First-principles data

HfWN2 (P-6m2, #187) / rSCAN / mean density of states in a window of roughly ±0.2 eV centred on EF 0.222 states/eV per atom / mean carrier speed at the Fermi energy 2.867 10⁵ m/s
GeHfCSn (P3m1) / rev-vdW-DF2 / mean density of states in a window of roughly ±0.2 eV centred on EF 0.571 states/eV per atom
Au3CdSn (P3m1, #156), +1.2% shear, axes [11-20] and [0001] / LDA / mean density of states in a window of roughly ±0.2 eV centred on EF 0.261 states/eV per atom / strain-induced change in total energy 0.288 meV per atom / τ_shear 0.391 GPa
LaReZn2 (P4/mmm, #123) / RPBE (remark: doubtful) / mean density of states in a window of roughly ±0.2 eV centred on EF 0.545 states/eV per atom
Re3Ir (I4/mmm, #139), -1% (001) biaxial strain / GGA-PBE / mean density of states in a window of roughly ±0.2 eV centred on EF 0.733 states/eV per atom / mean carrier speed at the Fermi energy 5.749 10⁵ m/s / strain-induced change in total energy 6.174 meV per atom / average in-plane stress (σxx + σyy)/2 (tensile > 0) -7.075 GPa
IrPt3 (P4/mmm, #123) / GGA-PBE / mean density of states in a window of roughly ±0.2 eV centred on EF 1.713 states/eV per atom
ordered Hf0.5Ti0.5Ge (Cmmm, #65) / PW91 / mean density of states in a window of roughly ±0.2 eV centred on EF 0.444 states/eV per atom
ordered Mg0.5Cd0.5ScV (Cmmm, #65), +1.6% (001) biaxial strain / WC / mean density of states in a window of roughly ±0.2 eV centred on EF 0.625 states/eV per atom
ordered Zr0.25Ti0.75Si (Pmmm, #47) / LDA / mean density of states in a window of roughly ±0.2 eV centred on EF 0.577 states/eV per atom
ordered Hf0.25Zr0.5Ti0.25Si (Pmm2, #25), at 12 GPa / r2SCAN+rVV10 / mean density of states in a window of roughly ±0.2 eV centred on EF 0.425 states/eV per atom
molybdenum ditelluride, free-standing 2D crystal, isotropic in-plane strain of +1.5% / revPBE (remark: doubtful) / mean density of states in a window of roughly ±0.2 eV centred on EF 0.202 states/eV per atom
Zr2Ta3C5 (R-3m, #166), -3.6% (0001) biaxial strain / SCAN / mean density of states in a window of roughly ±0.2 eV centred on EF 0.249 states/eV per atom
Pd3Cu3Sn2 (R-3m, #166) / revTPSS / mean density of states in a window of roughly ±0.2 eV centred on EF 0.351 states/eV per atom
TiNbCuAl5 (P4/mmm, #123), +2% (001) biaxial strain / WC / mean density of states in a window of roughly ±0.2 eV centred on EF 0.822 states/eV per atom
InS (Fm-3m) / r²SCAN / mean density of states in a window of roughly ±0.2 eV centred on EF 0.468 states/eV per atom / mean carrier speed at the Fermi energy 7.939 10⁵ m/s
indium arsenide (P6_3/mmc, #194) / r²SCAN / mean density of states in a window of roughly ±0.2 eV centred on EF 0.356 states/eV per atom / mean carrier speed at the Fermi energy 7.443 10⁵ m/s
PtPdSi2 (Pmn21), +1% biaxial strain in the (010) plane / LDA / mean density of states in a window of roughly ±0.2 eV centred on EF 0.255 states/eV per atom / strain-induced change in total energy 2.821 meV per atom / average in-plane stress (σxx + σyy)/2 (tensile > 0) 3.126 GPa
TiMoCN (R3m, #160) / revPBE / mean density of states in a window of roughly ±0.2 eV centred on EF 0.394 states/eV per atom / mean carrier speed at the Fermi energy 5.205 10⁵ m/s
TaTi2W4Al (P4/mmm, #123) / r²SCAN / mean density of states in a window of roughly ±0.2 eV centred on EF 1.101 states/eV per atom
Au2C (P4_2/mnm, #136) / PBEsol+D3(BJ) / mean density of states in a window of roughly ±0.2 eV centred on EF 0.742 states/eV per atom
Ta3Mo (P4/mmm) / GGA-PBEsol / mean density of states in a window of roughly ±0.2 eV centred on EF 1.093 states/eV per atom
ordered Ta0.5Nb0.5C (R-3m, #166) / GGA-PBE / mean density of states in a window of roughly ±0.2 eV centred on EF 0.345 states/eV per atom / mean carrier speed at the Fermi energy 7.344 10⁵ m/s / directionally averaged bare plasma frequency 7.112 eV / basal-plane Drude plasma energy ħω_p 7.329 eV / Drude ħω_p (c-axis component) 6.658 eV / direction-averaged resistivity scaling figure of merit (ρ0λ) 7.945 10⁻¹⁶ Ω m²
WFeZn2 (P4/mmm, #123), lattice fixed to that of CrFeZn2 / GGA-PBEsol / mean density of states in a window of roughly ±0.2 eV centred on EF 0.803 states/eV per atom / mean carrier speed at the Fermi energy 3.459 10⁵ m/s / electron spin polarization in an energy window around EF -29.85 % / maximum atom-resolved spin moment 2.018 Bohr magnetons
ordered Si2.5Ge0.5C2 (R3m, #160), at 4 GPa / GFN1-xTB (tight binding) / mean density of states in a window of roughly ±0.2 eV centred on EF 0.166 states/eV per atom